[HSE06 ΔSCF on r2SCAN geometries] alpha-Al2O3 (space group #167), complex of a Ga dopant on an Al site and an O monovacancy, charge +2, atom: Al with 5 O at 1.78 to 1.93 Å, 2.2 Å from the defect (remark: such values missed their lab check, which had only other elements): EB(Al 2p) − EB(Al 2p, perfect crystal) = 1.07 eV